Computed values

Crystal, Space group, System, Method, Remark, Ionization potential (IP) [eV], measured
Sb2Se2Te, -, "sheet, under +1.5% of biaxial strain in its plane", DFT (PBE), doubtful, 5.11, -
(010)-oriented AsIn₆P₃Sb₂ surface, Cm, film 19.5 angstroms in thickness, PW91, -, 4.59, -
CaSb₂Zn₂, -, "(10-11) surface slab, slab thickness of about 14 Å", PBE+D3(BJ), -, 3.94, -
(110)-oriented zinc-blende GeSi surface, F-43m, "hydrogen-terminated film, 5.9 Å thick", DFT (PBEsol), -, 4.69, -
In2SeS, R3m, "sheet, 1 layer", PBE+D3(BJ), doubtful, 6.31, -
(110)-oriented indium(III) antimonide surface, -, film 4.6 angstroms in thickness, HSE06+D3(BJ), -, 5.16, "ionisation energy = 4.77 eV (single crystal, (110) face, 300 K, p-type, 5e14 cm-3, photoelectric emission)"
Na2CdSnS4, I-42m, "(001) surface, 6.6 Å film", PBE+D3(BJ), -, 6.45, -
hafnium dioxide, -, "(100) surface slab, slab thickness of about 8 Å", optB88-vdW, -, 7.49, -